Task: estimate the DFT-PBEsol result for wurtzite GaN with 41.7% Sc on the cation sublattice (stress-free, one Ga$_{28}$Sc$_{20}$N$_{48}$ SQS, homogeneous ferroelectric reversal along the path through the layered-hexagonal nonpolar reference) (remark: the same calculation in r2SCAN+rVV10 missed its lab check; real films switch at far lower fields).
Answer: intrinsic coercive field for forward switching, from the steepest slope of the energy path 11.8 MV/cm and backward intrinsic coercive field (maximum-slope estimate from the switching path) 11.8 MV/cm

Task: estimate the DFT-PBEsol result for polar o-HfO$_{2}$ with 12.5% of the cations replaced by Fe and 3.12% of the O sites left vacant as compensation (stress-free, single Hf$_{28}$Fe$_{4}$O$_{62}$ special quasirandom structure, collective polarization reversal through the Pbcm intermediate with oxygen crossing the cation planes) (remark: the same calculation in r2SCAN+rVV10 missed its lab check; includes an atom's hop to another site; real films switch at far lower fields).
Answer: intrinsic coercive field for forward switching, from the steepest slope of the energy path 17.0 MV/cm and backward intrinsic coercive field (maximum-slope estimate from the switching path) 14.5 MV/cm

Task: estimate the DFT-r2SCAN result for polar o-ZrO$_{2}$ with 3.12% of the cations replaced by Cd and 1.56% of the O sites left vacant as compensation (σ = 0, Zr$_{31}$CdO$_{63}$ SQS (one configuration), homogeneous P reversal through P4_2/nmc) (remark: the same calculation in r2SCAN+rVV10 missed its lab check; real films switch at far lower fields).
Answer: intrinsic coercive field for forward switching, from the steepest slope of the energy path 8.4 MV/cm and backward intrinsic coercive field (maximum-slope estimate from the switching path) 6.5 MV/cm

Task: estimate the DFT (LDA) result for wurtzite AlN doped with Sc (16.7% of all cation sites), with the dopants restricted to alternating c-planes (no applied stress, Al$_{40}$Sc$_{8}$N$_{48}$ supercell, polarization reversed uniformly by way of the layered hexagonal phase) (remark: the same calculation in r2SCAN+rVV10 missed its lab check; real films switch at far lower fields).
Answer: intrinsic coercive field for forward switching, from the steepest slope of the energy path 18.9 MV/cm and backward intrinsic coercive field (maximum-slope estimate from the switching path) 18.9 MV/cm